First-principles data

ScWB4 in Pbam
functional: DFT (r2SCAN)
magnetic moment: 0.00 μB per atom